Calculated properties

| crystal | symmetry | theory | total magnetic moment per atom [Bohr magnetons per atom] |
|---|---|---|---|
| Ga4Mn | Im-3m, #229 | B3LYP | 0.0 |